compound; space group; functional; result
Mg2Pd2Zn; Immm; DFT-r2SCAN; "interband part of Im ε(ω) at a photon energy of 3 eV 8.8; interband part of Im ε(ω) at a photon energy of 5 eV 4.3"
monoclinic La₃Si₂O₈Cl; C2/c, monoclinic; r²SCAN shifted to the HSE06 gap; "threshold energy for direct absorption of 1 per micrometer 6.98 eV; calculated absorption threshold measured from the band-gap energy 0.06 eV; threshold energy for direct absorption of 10 per micrometer 7.16 eV; α_dir(589 nm) 0.00 per μm; ideal solar conversion efficiency of a 0.5 micron thick PV cell without phonon-assisted absorption 0.0 %"
tetragonal ThOs₂Si₂; I4/mmm, tetragonal; DFT-r2SCAN; density of states at the Fermi level 0.49 per eV per atom
orthorhombic Mn₂PdAu; Pmmm, orthorhombic; DFT-r2SCAN; "Pd quadrupolar coupling constant CQ (absolute value) 86.0 MHz; highest pure quadrupole resonance frequency of palladium 25.6 MHz"